compound; space group; system; method; remark; result
LiCrSe2; -; (11-20) film, about 7 Å thick ({110} on the underlying cubic axes), with Na for the outermost Li; PBEsol+DMFT; -; "largest lasting moment of a d shell in the paramagnet 3.198 μB; largest instantaneous moment of a d shell 3.443 μB"
Fe5 Pd4 Pt1; P4/mmm; (101)-oriented surface, 10.6 Å slab; HISS; doubtful: the run may have ended in a false, metastable or unconverged electronic or spin state; net magnetic moment 1.84 μB/atom
Ba3 La1 Mg10 Si6; I4mm; -; GGA-PBEsol; -; formation energy -0.31 eV/atom
Fr2 Se1; Fm-3m; -; GGA-PBEsol; -; bulk modulus 14 GPa
Hf4 Se7 Te1; P3m1; -; r2SCAN+D3(BJ); -; "lattice constant a 3.767 Å; lattice constant c 25.13 Å"
Ni1 Ru4 V3; I4/mmm; (100)-oriented surface, 10.5 Å slab; r²SCAN; -; "mean distance to the nearest neighbour 2.464 Å; distance between the film's outermost nuclei 8.685 Å; shortest distance between two atoms 2.341 Å"
Hf1 Te8 Ti1 Zr2; P2/m; -; OFR2; -; density of states within about 0.4 eV of the Fermi level 0.370 states/eV per atom
F6 Na1 Pd1 Tl2; I4/mmm; -; PBEsol+DMFT; -; "largest lasting moment of a d shell in the paramagnet 1.672 μB; largest instantaneous moment of a d shell 1.749 μB"
NaBa3Ta2O9; P-3m1; neutral Ba vacancy (site 2 of 2), 45-atom cell, from the pure elements; r²SCAN; -; formation energy 10.00 eV
Au1 Ba1 Sc1 Te3; P21/m; -; GGA-PBEsol; -; volume 29.6 Å³/atom
Si1 Te1; R-3m; point defect Ni_Si, 1 out of 14; r2SCAN+rVV10; -; density of states within about 0.4 eV of the Fermi level 0.278 states/eV per atom
La4 O12 Ti3; R-3; point defect Bi_Ti (site 2 of 2), 1 out of 6; HSE; -; substitution energy 8.93 eV
TiRu4Si2Ge; Pmmm; -; MACE-MPA-0 (machine-learned potential); -; "shear modulus (Hill average) 123.3 GPa; Young's modulus (Hill average) 321.6 GPa; highest zone-centre vibration of the computed cell 341.3 cm⁻¹; energy of mixing from TiRu4Si3 and TiRu4Ge3 in the Pmmm structure 4.391 meV/atom; Poisson's ratio (Hill average) 0.304; longitudinal speed of sound in a polycrystal 6.941 km/s"
Ga2 In2 Se3 Te1; Pm; -; r2SCAN+D3(BJ)-ATM; -; hole mass (harmonic mean over directions) 0.238 m_e
Ag1 Mg2 Ni1; P4/mmm; -; r²SCAN; -; density of states within about 0.4 eV of the Fermi level 0.403 states/eV per atom
Ca2 I6 Mn1; P-31m; 2D slab, 1 ML; rVV10; -; formation energy -1.48 eV/atom
Ag1 Cs1 S3 Te1; P21/c; (001)-oriented surface, 12.2 Å slab; GGA-PBEsol; -; "mean distance to the nearest neighbour 2.566 Å; distance between the film's outermost nuclei 13.10 Å; shortest distance between two atoms 2.311 Å"
YRh7; Fm-3m; Cu substituting for Rh (next to 12 Rh), 1 in 28; r²SCAN; -; "lattice constant a 7.798 Å; mean distance from the doped site to its 12 nearest neighbours 2.770 Å; change in volume per atom -0.102 %"
Al1 Mn1; Pm-3m; point defect Ti_Mn, 1 out of 16; GGA-PBEsol; doubtful; net spin moment of the cell 25.9 μB
Ta3Nb2TiC6; P-1; -; GGA-PBEsol; -; density of states within about 0.4 eV of the Fermi level 0.333 states/eV per atom
Pb2 Se3 Sn1; Cmmm; (100)-oriented surface, 9.1 Å slab; r²SCAN; -; electron affinity 3.64 eV
Te1 Ti1; I41md; point defect N_i^{0}, supercell of 36 atoms; r²SCAN; -; largest shift of a host atom 0.230 Å
O8 P2 Sn1 Zn1; C2/m; -; HSE; -; calculated band gap 4.69 eV
Al3N2As; I-4m2; Se substituting for As, under -0.75% of biaxial strain in the (001) plane (on the ordered crystal's own axes), 20% Se; optPBE-vdW; -; density of states within about 0.4 eV of the Fermi level 0.106 states/eV per atom
Mo1 Nb2 W1; Fm-3m; (110)-oriented surface, 9.0 Å slab; SevenNet-0 (machine-learned potential); -; surface energy 2.72 J/m2
Ba1 O5 Se2; C2/c; -; r2SCAN+D3(BJ); -; "lattice constant a 14.77 Å; lattice constant b 4.831 Å; lattice constant c 9.239 Å"
Al1 Cu1 S1 Se1; Cc; -; PET-OMat-S (machine-learned potential); -; volume 20.3 Å³/atom
cubic ZrN; -; point defect H_i^{0}, supercell of 32 atoms; r²SCAN; -; density of states within about 0.4 eV of the Fermi level 0.300 states/eV per atom
Al3 Co2 Cu1; P4/mmm; -; GGA-PBEsol; -; bulk modulus 169 GPa
Hf2 Nb1 Te6; -; 2D slab; r²SCAN; -; density of states within about 0.4 eV of the Fermi level 0.477 states/eV per atom
TaSiP; P4/nmm; -; r2SCAN+SOC; -; density of states within about 0.2 eV of the Fermi level 0.220 states/eV per atom
Mg2AuAg; P4/mmm; neutral N interstitial, 32-atom cell, from the pure elements; HSE; doubtful: it includes the strain energy of another functional's geometry; formation energy 1.19 eV